Calculated properties

palmierite-type Ba3Nb2O8, Se-on-Nb substitution, 1 out of 4
functional: r²SCAN
largest spin moment on one atom: 0.221 μB

Sc3Cu2Ga9 (Immm), neutral Cu interstitial, 42-atom cell
functional: HSE
density of states within about 0.4 eV of the Fermi level: 0.261 states/eV per atom

LaRu2SiAs(100) (I4mm, no. 107), 6.3 Å thick layer
functional: HSE
remark: doubtful: it includes the strain energy of another functional's geometry
surface energy: 2.00 J/m2

Pb4Sn2S3Se3 (Pmm2, no. 25), neutral Se vacancy defect (site 2 of 3), pure-element reservoirs, 24-atom supercell
functional: HSE
remark: doubtful: it includes the strain energy of another functional's geometry
formation energy: 2.15 eV

LuMn6Sn6 (P6/mmm, no. 191), Sb-on-Sn substitution (site 2 of 3), 1 out of 18
functional: PBEsol+DMFT
largest lasting moment of a d shell in the paramagnet: 3.114 μB
largest instantaneous moment of a d shell: 3.373 μB

Ti4Fe2As3 (Amm2, no. 38)
functional: r²SCAN
longitudinal speed of sound in a polycrystal: 6.189 km/s
transverse speed of sound in a polycrystal: 3.484 km/s
elastic Debye temperature: 471.8 K

bismuth selenoiodide (P2_1/m, no. 11), 2D sheet, N = 3 layers
functional: HSE06+D3
mean distance to the nearest neighbour: 2.932 Å
height between the outermost atoms: 17.74 Å
mean spacing of the layers: 6.933 Å

SrCa3Hf4O12 (Pm, no. 6), P-on-O substitution (site 4 of 8), 1 out of 24
functional: DSH
remark: doubtful
theoretical widest gap near the Fermi level: 2.696 eV

FrTl2F7 (Cmmm, no. 65), neutral F vacancy defect (2-fold site), pure-element reservoirs, 30-atom supercell
functional: PET-MAD-S 1.6+D3(BJ) (machine-learned potential)
formation energy: 3.30 eV

Fr3KCl4 (Cmmm, no. 65)
functional: GGA-PBEsol
volume: 40.4 Å³/atom

Ge2Si5C5Sn2 (R3m, no. 160)
functional: DFT-LDA
density of states within about 0.4 eV of the Fermi level: 0.128 states/eV per atom

YFeGe2 (R-3m)
functional: DFT-LDA
remark: not the ground state
density of states within about 0.4 eV of the Fermi level: 0.819 states/eV per atom
spin polarisation near the Fermi level: -39.00 %
largest spin moment on one atom: 1.416 μB